With DFT-PBEsol, we obtain for RhCo2Ni2Al5 (P4/mmm, no. 123) an a of 2.864 Å, a c of 14.45 Å, a theoretical density of 6.630 g/cm3, a mean nearest-neighbour distance of 2.475 Å and a minimum nearest-neighbour distance of 2.454 Å.
With PET-OMat-S (machine-learned potential), we obtain for the neutral Ar_{i} defect in Li3ClI2 (Imm2, no. 44) (supercell size: 30 atoms, reference: pure elements) an energy of formation of 1.1 eV.
Calculations on the (110) surface of CaYPt2 (P4/mmm) (12.2 Å film) with HISS+SOC yield a computed band gap of 0.0 eV.
Calculations on the I_{S} defect (site 1 of 2) in Sc8P3S4O (R-3m, no. 166) (substitution level 1/8) with DFT (r2SCAN) yield a substitution energy E_sub of 2.3 eV.
Calculations on Mn4CoCu3Zn8 (Fmmm, no. 69) with PBEsol+DMFT yield a computed band gap of 0.0 eV.
With DFT (r2SCAN), we obtain for Nb6Mo5Ru (Immm, no. 71) an a of 4.540 Å, a lattice constant b of 6.414 Å, a c of 13.62 Å, a theoretical density of 9.533 g/cm3, a mean nearest-neighbour distance of 2.772 Å and a minimum nearest-neighbour distance of 2.765 Å.
With DFT (r2SCAN), we obtain for Y5Ge3 (P63/mcm) an a of 8.497 Å and a c of 6.442 Å. Experimentally, it has a = 8.49, c = 6.36 Å (D8_8).
With r²SCAN+rVV10, we obtain for ordered PbSnSeS0.5Te0.5 (Amm2, no. 38) a theoretical density of 7.179 g/cm3, a mean nearest-neighbour distance of 2.788 Å, an a of 8.687 Å, a lattice constant b of 4.279 Å, a c of 12.06 Å and an average S nearest-neighbor distance of 2.745 Å.